{"formula": "gaseous AlCl3(NH3)", "case": "name: amminetrichloroaluminium", "xc": "binary-encounter-Bethe (BEB) theory on Hartree-Fock orbitals with an ωB97M-V threshold", "remark": "this method missed its lab check", "σ_max (total electron-impact ionization) [Å²]": 14.6}
{"formula": "luzonite Ga₃AlAs₄", "case": "Cd(Al), ordered alloy, under the most favorable growth conditions for the defect, Δμ_Cd = -0.23 eV and Δμ_Al = -1.15 eV relative to the elemental phases", "xc": "r2SCAN with HSE06 band edges", "remark": "not checked against measurements", "energy of formation for net charge 0 with the electron chemical potential at the VBM [eV]": 0.99, "energy of formation for net charge -1 with the electron chemical potential at the VBM [eV]": 1.13, "formation energy (EF = Eg/2) [eV]": 0.29}
{"formula": "the reaction Co(tmeda)Cl2* → Co(tmeda)Cl* + Cl* on Si-terminated CoSi2(111) precovered with 5.4 CH3 per nm²", "case": "1.49 nm² cell, tmeda: tetramethylethylenediamine", "xc": "rev-vdW-DF2", "remark": "this method missed its lab check on clean surfaces' barriers; the surface itself rearranges; the barrier may be too low, as DFT didn't follow the whole path; any barrier to entering the layer is left out", "saddle-point energy with respect to the gaseous reactant [eV]": -2.08}
{"formula": "bare rutile GeO2(110)", "case": "ordered monolayer of the amine C12H27N (R-NH2 → RNH2*, R = dodecyl), 4.2 molecules per nm², 3 per cell", "xc": "rev-vdW-DF2", "remark": "sensitive to the slab's thickness; not every molecule is bonded to the surface", "number of gauche defects in the tails [per cell]": 0, "average number of bonds anchoring the adsorbate to the surface [per molecule]": 0.67, "mean bond length between adsorbate N and surface Ge [Å]": 2.08}
{"formula": "Zn2SnO4 (P4122) with Ta on 12.5% of the Sn sites (1.5×10²¹ cm⁻³)", "case": "periodic array of neutral dopants, at the undoped r2SCAN lattice, no spin-orbit coupling", "xc": "r2SCAN meta-GGA", "remark": "the same calculation in HSE06 missed its lab check", "calculated change in the gap between the host-like VBM and CBM on doping [eV]": 0.154}
{"formula": "FSG dielectric (SiOF) with [F] = 7 at.% (Si₃₆F₈O₆₈)", "case": "reaction Si-O + HBr → Si-Br + H-O of one molecule with one Si-O bond, at a typical Si–O–Si linkage of 142°, breaking bond 1.62 Å, target Si bonded to 4 O, leaving O to 2 Si", "xc": "rev-vdW-DF2 on r2SCAN+rVV10 geometries", "remark": "not checked against measurements; the glass is a bond-switching model", "encounter complex energy relative to the infinitely separated molecule and glass [eV]": -0.41}
{"formula": "gaseous PbBr3", "case": "name: lead tribromide", "xc": "binary-encounter-Bethe (BEB) theory on G0W0 levels//ωB97X-D3(BJ)", "remark": "not checked against measurements; too low, as an outer core shell is left out", "electron energy at the peak of the ionisation cross section [eV]": 57}
{"formula": "gas-phase dissociative electron attachment e⁻ + MoCl4(OMe) → MoCl4⁻ + OCH3", "xc": "CCSD(T)//ωB97X-D3(BJ)", "remark": "not checked against measurements; a large triples correction", "thermochemical threshold Eth(0 K) [eV]": -0.42}
{"formula": "cubic Y₂O₃", "case": "Al(Y)-Zr(Y), defect charge +2, C1 point symmetry", "xc": "PBEsol at r2SCAN's lattice", "mean separation of the defect's aluminum atom from 4 neighbouring oxygen atoms [Å]": 1.870}
{"formula": "phosphosilicate glass with one P to eight Si (modelled as Si32P4O74)", "case": "reaction P=O + HCl → P(Cl)-OH of one molecule with one P=O bond, at one 1.45 Å bond picked for a low transition state, with the attacked P bonded to 4 O, and the double bond's O to 1 P, at the transition state", "xc": "r2SCAN+rVV10", "remark": "the glass is a bond-switching model; the highest of 2 saddles", "Bader charge on the attacked P atom [e]": 3.57, "net charge of the double-bond O atom (Bader partitioning) [e]": -1.40, "AIM charge on the chlorine atom from the reactant molecule [e]": -0.60, "net Bader charge on the transferring H [e]": 0.68}
{"formula": "amorphous Ga₂O₃", "case": "O atom (bonded to 3 Ga; 2.69 Å from the defect) at an O vacancy holding two H (charge 0; as two H on metals; the missing O was bonded to 3 Ga; nearest metals Ga at 1.8 Å, Ga at 1.9 Å, Ga at 2.0 Å, Ga at 2.8 Å and Ga at 3.2 Å)", "xc": "LAK on r2SCAN geometries", "remark": "such values missed their lab check; a learned potential made the glass", "nuclear quadrupole coupling constant C_Q of ¹⁷O [MHz]": 5.93}
{"formula": "IrSi", "sg": "Pnma", "case": "MnP-type structure, axes b < a < c, in tension along [100], other stresses relaxed", "xc": "r2SCAN meta-GGA", "separation of the neighboring iridium atoms pulled apart most under tensile loading to 0% strain [Å]": 2.826, "separation of the neighboring iridium atoms pulled apart most under tensile loading to 1% strain [Å]": 2.854, "separation of the neighboring iridium atoms pulled apart most under tensile loading to 2.5% strain [Å]": 2.895, "separation of the neighboring iridium atoms pulled apart most under tensile loading to 3.8% strain [Å]": 2.930, "separation of the neighboring iridium atoms pulled apart most under tensile loading to 4.4% strain [Å]": 2.947, "separation of the neighboring iridium atoms pulled apart most under tensile loading to 5% strain [Å]": 2.964}
{"formula": "substitutional C on the Si site near the SiO₂/4H-SiC(112̄0) interface", "case": "Δz = 0.9 Å into 4H-SiC from interface 1", "xc": "TASK", "remark": "one site in one model; one charge is only metastable; the same calculation in HSE06 missed its lab check", "defect level (+2/+1) above EV of 4H-SiC [eV]": -0.98, "defect level (+1/0) above EV of 4H-SiC [eV]": -0.43, "defect level (-1/-2) above EV of 4H-SiC [eV]": 3.14}
{"formula": "the gas-phase ion-pair formation e⁻ + InMe2(SiCl3) → InMe(SiCl3)⁺ + CH3⁻ + e⁻", "xc": "CCSD(T)//ωB97X-D3(BJ)", "remark": "not checked against measurements", "thermochemical threshold Eth(0 K) [eV]": 8.97}
{"formula": "(CH3)2NNH2 adsorbed on Ir(111) precovered with 1.9 (EtCp) per nm²", "case": "1.61 nm² cell", "xc": "optB88-vdW//rev-vdW-DF2", "remark": "the same calculation in rev-vdW-DF2 missed its lab check on clean surfaces", "chemisorption or physisorption energy (negative if bound) [eV]": -1.32}
{"formula": "As on W's site in free-standing monolayer 2H-WS2", "xc": "r2SCAN+rVV10", "remark": "such values missed their lab check", "(-1/-2) charge transition level above the VBM [eV]": 2.50, "(-1/-2) charge transition level below the CBM [eV]": -0.53, "Fermi-level position of the -1/-2 charge-state transition, with the vacuum level as zero [eV]": -3.45}